First-principles data

Within DFT-PBEsol, tetragonal HfN2U (space group P4/mmm, No. 123) is found to have a transverse elastic wave velocity in the polycrystal of 3.058 km/s and a ΘD (elastic) of 435.9 K. Within DFT-r2SCAN, orthorhombic MgSc5SnZr (space group Amm2, No. 38) is found to have a transverse elastic wave velocity in the polycrystal of 3.016 km/s and a ΘD (elastic) of 349.9 K. Within DFT-PBEsol, orthorhombic F5HHfK2 (space group Amm2, No. 38) (remark: doubtful: two programs disagree under PBEsol) is found to have a transverse elastic wave velocity in the polycrystal of 2.233 km/s. Within PET-MAD-S 1.6 (machine-learned potential), monoclinic As2NbP2Ta3 (space group Cm, No. 8) is found to have a transverse elastic wave velocity in the polycrystal of 3.130 km/s and a ΘD (elastic) of 405.4 K. orthorhombic Co6P6TiZr2 (space group Fmmm, No. 69) was studied in SevenNet-0 (machine-learned potential), where its transverse elastic wave velocity in the polycrystal equals 2.367 km/s and its ΘD (elastic) equals 340.7 K. cubic Pt4S3Se (space group Pm-3m, No. 221) was studied in DFT-PBEsol, where its transverse elastic wave velocity in the polycrystal equals 1.677 km/s and its ΘD (elastic) equals 224.5 K. Within Stillinger-Weber (force field), monoclinic CdHg4SSeTe3 (space group Pm, No. 6) is found to have a transverse elastic wave velocity in the polycrystal of 1.513 km/s and a ΘD (elastic) of 161.4 K. orthorhombic HfSi2Ta2Ti (space group Pmc21, No. 26) was studied in DFT-HSE06, where its transverse elastic wave velocity in the polycrystal equals 3.542 km/s and its ΘD (elastic) equals 458.5 K.